Calculations on IrNi3La2Ge4 [#99] with r²SCAN yield a mean Bader basin volume (La) of 20.4 Å³, a mean Bader basin volume (Ni) of 14.7 Å³, a mean Bader basin volume (Ir) of 22.6 Å³ and a mean Bader basin volume (Ge) of 17.1 Å³.

With r²SCAN+rVV10, we obtain for lanthanum iodide (LaI3) [#63] a mean Bader basin volume (La) of 22.6 Å³ and a mean Bader basin volume (I) of 44.5 Å³.

Calculations on PuCoF6 [#148] with r²SCAN+U yield a mean Bader basin volume (Co) of 9.1 Å³, a mean Bader basin volume (Pu) of 16.5 Å³ and a mean Bader basin volume (F) of 16.0 Å³.

Calculations on C18H28N4O2S2Si [P-1] with r²SCAN+rVV10 yield a mean Bader basin volume (N) of 14.1 Å³, a mean Bader basin volume (H) of 6.4 Å³, a mean Bader basin volume (Si) of 2.6 Å³, a mean Bader basin volume (C) of 9.4 Å³, a mean Bader basin volume (O) of 12.8 Å³ and a mean Bader basin volume (S) of 33.8 Å³.

Calculations on CaMgIn2Cl6 [R-3] with r²SCAN+rVV10 yield a mean Bader basin volume (Ca) of 12.8 Å³, a mean Bader basin volume (Mg) of 5.4 Å³, a mean Bader basin volume (In) of 30.8 Å³ and a mean Bader basin volume (Cl) of 30.7 Å³.

Calculations on SnSbP [#8] with r²SCAN+rVV10 yield a mean Bader basin volume (Sn) of 26.5 Å³, a mean Bader basin volume (Sb) of 30.4 Å³ and a mean Bader basin volume (P) of 23.6 Å³.

Calculations on AgTe [#12] with r²SCAN+rVV10 yield a mean Bader basin volume (Ag) of 20.2 Å³ and a mean Bader basin volume (Te) of 30.5 Å³.

Calculations on Li2PaTe3 [C2/m] with r²SCAN+rVV10 yield a mean Bader basin volume (Li) of 4.3 Å³, a mean Bader basin volume (Pa) of 23.0 Å³ and a mean Bader basin volume (Te) of 46.7 Å³.

With r²SCAN, we obtain for Al6ZnAg3 [#164] a mean Bader basin volume (Ag) of 19.5 Å³, a mean Bader basin volume (Zn) of 17.0 Å³ and a mean Bader basin volume (Al) of 14.4 Å³.

With r²SCAN+rVV10, we obtain for GdCCl [C2/m] a mean Bader basin volume (Gd) of 16.3 Å³, a mean Bader basin volume (C) of 13.8 Å³ and a mean Bader basin volume (Cl) of 30.7 Å³.

Calculations on ThSrAs2 [#166] with r²SCAN+rVV10 yield a mean Bader basin volume (Sr) of 19.8 Å³, a mean Bader basin volume (Th) of 23.3 Å³ and a mean Bader basin volume (As) of 37.0 Å³.

Calculations on Mg2Au2In [P4/mbm] with r²SCAN yield a mean Bader basin volume (Mg) of 6.1 Å³, a mean Bader basin volume (Au) of 30.4 Å³ and a mean Bader basin volume (In) of 24.5 Å³.

With r²SCAN, we obtain for neodymium sulfate (Nd2(SO4)3) [#15] a mean Bader basin volume (Nd) of 15.9 Å³, a mean Bader basin volume (S) of 3.5 Å³ and a mean Bader basin volume (O) of 15.6 Å³.

With r²SCAN+U, we obtain for AcCrO3 [Pm-3m] a mean Bader basin volume (Cr) of 7.2 Å³, a mean Bader basin volume (Ac) of 19.6 Å³ and a mean Bader basin volume (O) of 11.4 Å³.

With r²SCAN, we obtain for CuNiBa2As2 [#187] a mean Bader basin volume (Ba) of 26.7 Å³, a mean Bader basin volume (Ni) of 18.5 Å³, a mean Bader basin volume (Cu) of 18.2 Å³ and a mean Bader basin volume (As) of 28.5 Å³.

With r²SCAN+U, we obtain for PuBiBa2O6 [#12] a mean Bader basin volume (Ba) of 24.2 Å³, a mean Bader basin volume (Bi) of 16.9 Å³, a mean Bader basin volume (Pu) of 14.6 Å³ and a mean Bader basin volume (O) of 14.9 Å³.

With r²SCAN, we obtain for Zn4Au2Pt [#65] a mean Bader basin volume (Pt) of 21.1 Å³, a mean Bader basin volume (Au) of 20.6 Å³ and a mean Bader basin volume (Zn) of 12.9 Å³.

With r²SCAN+rVV10, we obtain for LaCsTeBr2 [#63] a mean Bader basin volume (Cs) of 38.1 Å³, a mean Bader basin volume (La) of 23.2 Å³, a mean Bader basin volume (Te) of 51.1 Å³ and a mean Bader basin volume (Br) of 43.9 Å³.

With r²SCAN+U, we obtain for NaCo(SO4)F·2H2O [#11] a mean Bader basin volume (Na) of 8.7 Å³, a mean Bader basin volume (Co) of 9.2 Å³, a mean Bader basin volume (H) of 1.8 Å³, a mean Bader basin volume (S) of 3.5 Å³, a mean Bader basin volume (O) of 15.6 Å³ and a mean Bader basin volume (F) of 14.2 Å³.

With r²SCAN, we obtain for PdNi3Ca2Sb4 [#115] a mean Bader basin volume (Ca) of 14.4 Å³, a mean Bader basin volume (Ni) of 16.3 Å³, a mean Bader basin volume (Pd) of 21.2 Å³ and a mean Bader basin volume (Sb) of 26.2 Å³.

With r²SCAN, we obtain for Sn4CoMg [#123] a mean Bader basin volume (Mg) of 8.0 Å³, a mean Bader basin volume (Co) of 14.9 Å³ and a mean Bader basin volume (Sn) of 30.0 Å³.

With r²SCAN, we obtain for Pt6Y2Ge [#12] a mean Bader basin volume (Y) of 14.0 Å³, a mean Bader basin volume (Pt) of 20.3 Å³ and a mean Bader basin volume (Ge) of 12.1 Å³.

Calculations on C12H36Cl2MoP4 [#121] with r²SCAN+rVV10 yield a mean Bader basin volume (Mo) of 15.8 Å³, a mean Bader basin volume (C) of 12.3 Å³, a mean Bader basin volume (P) of 11.4 Å³, a mean Bader basin volume (H) of 6.6 Å³ and a mean Bader basin volume (Cl) of 33.5 Å³.

Calculations on AlFe2Zr2 [#65] with r²SCAN yield a mean Bader basin volume (Zr) of 15.6 Å³, a mean Bader basin volume (Fe) of 17.4 Å³ and a mean Bader basin volume (Al) of 19.6 Å³.

With r²SCAN, we obtain for Zr5Pd9P7 [Amm2] a mean Bader basin volume (Zr) of 13.2 Å³, a mean Bader basin volume (Pd) of 16.5 Å³ and a mean Bader basin volume (P) of 16.7 Å³.

With r²SCAN, we obtain for RuNa2Cl6 [#14] a mean Bader basin volume (Na) of 9.7 Å³, a mean Bader basin volume (Ru) of 12.5 Å³ and a mean Bader basin volume (Cl) of 29.9 Å³.

Calculations on Ag5IrSc6 [#65] with r²SCAN yield a mean Bader basin volume (Sc) of 11.6 Å³, a mean Bader basin volume (Ir) of 30.6 Å³ and a mean Bader basin volume (Ag) of 26.3 Å³.

Calculations on CeCoPa2O8 [P2/m] with r²SCAN+U yield a mean Bader basin volume (Ce) of 14.6 Å³, a mean Bader basin volume (Co) of 10.2 Å³, a mean Bader basin volume (Pa) of 14.9 Å³ and a mean Bader basin volume (O) of 12.2 Å³.

With r²SCAN+rVV10, we obtain for C18H12BeN2O2S2 [#41] a mean Bader basin volume (N) of 13.6 Å³, a mean Bader basin volume (H) of 6.5 Å³, a mean Bader basin volume (Be) of 1.4 Å³, a mean Bader basin volume (C) of 10.9 Å³, a mean Bader basin volume (O) of 15.7 Å³ and a mean Bader basin volume (S) of 25.6 Å³.

Calculations on AlPtYb [#62] with r²SCAN yield a mean Bader basin volume (Yb) of 15.6 Å³, a mean Bader basin volume (Pt) of 33.1 Å³ and a mean Bader basin volume (Al) of 9.3 Å³.

Calculations on calcium pyroniobate (Ca2Nb2O7) [#36] with r²SCAN yield a mean Bader basin volume (Ca) of 12.3 Å³, a mean Bader basin volume (Nb) of 9.1 Å³ and a mean Bader basin volume (O) of 14.3 Å³.

Calculations on Hf4AlSn [I422] with r²SCAN yield a mean Bader basin volume (Hf) of 19.7 Å³, a mean Bader basin volume (Al) of 19.6 Å³ and a mean Bader basin volume (Sn) of 28.5 Å³.